Simulation summary

We ran HSE06 on the Ga_Sn–Ga_Sn center in rutile tin(IV) oxide in P4_2/mnm, tetragonal (charge-state-specific ground-state geometry) (remark: the pair may not be bound; the supercell may bias an open shell's anisotropy; not checked against measurements) and found that its transition level above the valence band top at a hydrostatic volume change of -1.5% (-1/-2) is 1.435 eV, its transition level above the valence band top at a hydrostatic volume change of +1.5% (-1/-2) is 1.432 eV, its transition level above the valence band top at -2% biaxial strain in the (001) plane (-1/-2) is 1.437 eV, its transition level above the valence band top at +2% biaxial strain in the (001) plane (-1/-2) is 1.426 eV, its transition level above the valence band top at -1% strain under uniaxial stress along [100] (-1/-2) is 1.438 eV and its transition level above the valence band top at +1% strain under uniaxial stress along [100] (-1/-2) is 1.435 eV.